DFT results

1. orthorhombic MgCu2F6 (Pnnm, no. 58): r2SCAN shifted to the HSE06 gap onset of direct absorption at 1 per μm 4.85 eV, calculated onset above band gap 0.01 eV, onset of direct absorption at 10 per μm 4.86 eV, direct absorption at 589 nm 0.00 per μm, efficiency of an ideal solar cell 0.5 μm thick by direct absorption 0.0 %
2. orthorhombic Ta3LaO9 (Pnma, no. 62): r2SCAN shifted to the HSE06 gap onset of direct absorption at 1 per μm 4.66 eV, calculated onset above band gap 0.33 eV, onset of direct absorption at 10 per μm 5.08 eV, direct absorption at 589 nm 0.00 per μm, efficiency of an ideal solar cell 0.5 μm thick by direct absorption 0.0 %
3. monoclinic C3H3CsN2O3S (P21/c, no. 14): r2SCAN+rVV10 shifted to the HSE06 gap onset of direct absorption at 1 per μm 6.00 eV, calculated onset above band gap 0.08 eV, onset of direct absorption at 10 per μm 6.36 eV, direct absorption at 589 nm 0.00 per μm, efficiency of an ideal solar cell 0.5 μm thick by direct absorption 0.0 %
4. orthorhombic NiB4O7 (Cmcm, no. 63): r2SCAN+U shifted to the HSE06 gap onset of direct absorption at 1 per μm 5.30 eV, calculated onset above band gap 0.35 eV, onset of direct absorption at 10 per μm 8.19 eV, direct absorption at 589 nm 0.00 per μm, efficiency of an ideal solar cell 0.5 μm thick by direct absorption 0.0 %